DFT results

Q: What does HSE06 give for PbHg4S3Se2 (space group Imm2, No. 44)?
A: The density is 7.203 g/cm³, the mean distance to the nearest neighbour is 2.625 Å, the lattice constant a is 4.311 Å, the lattice constant b is 4.351 Å, the lattice constant c is 31.06 Å and the mean distance from the Hg site to its 4 nearest neighbours is 2.615 Å.

Q: What does r2SCAN give for PtTaF6 (space group Fm-3m, No. 225)?
A: The density is 5.021 g/cm³, the mean distance to the nearest neighbour is 1.973 Å, the lattice constant a is 8.654 Å and the mean distance from the Pt site to its 6 nearest neighbours is 2.418 Å.

Q: What does PBEsol give for Na4CaBi2 (space group R-3m, No. 166)?
A: The density is 4.410 g/cm³, the mean distance to the nearest neighbour is 3.175 Å, the lattice constant a is 5.290 Å, the lattice constant c is 25.64 Å and the mean distance from the Na site to its first shell of neighbours is 3.401 Å.

Q: What does PBEsol give for Co7Pt (space group Fm-3m) (+1% biaxial strain in the (001) plane)?
A: The density is 11.18 g/cm³, the mean distance to the nearest neighbour is 2.509 Å, the shortest distance from Pt to its first shell of neighbours is 2.509 Å, the longest distance from Pt to its first shell of neighbours is 2.536 Å and the strain normal to the (001) plane is -1.179 %.

Task: estimate the PBEsol result for Sn4CdTe5 (space group I4).
Answer: density 6.788 g/cm³, mean distance to the nearest neighbour 3.061 Å, lattice constant a 9.815 Å, lattice constant c 6.222 Å and mean distance from the Cd site to its 6 nearest neighbours 3.056 Å

Task: estimate the r2SCAN+rVV10 result for NaNCO (space group Cm, No. 8).
Answer: density 2.016 g/cm³, mean distance to the nearest neighbour 1.494 Å, lattice constant a 6.497 Å, lattice constant b 12.38 Å, lattice constant c 5.333 Å and β of the conventional cell 93.00 °

Q: What does PBEsol give for MnFe8Co3Pd4 (space group P4mm, No. 99)?
A: The density is 9.517 g/cm³, the mean distance to the nearest neighbour is 2.487 Å, the lattice constant a is 2.686 Å, the lattice constant c is 26.70 Å and the mean distance from the Pd site to its 12 nearest neighbours is 2.661 Å.

Q: What does PBEsol give for RhAgPtNiAl4 (space group Pmmm, No. 47)?
A: The density is 8.650 g/cm³, the mean distance to the nearest neighbour is 2.577 Å, the lattice constant a is 2.925 Å, the lattice constant b is 5.944 Å, the lattice constant c is 6.320 Å and the mean distance from the Rh site to its 8 nearest neighbours is 2.543 Å.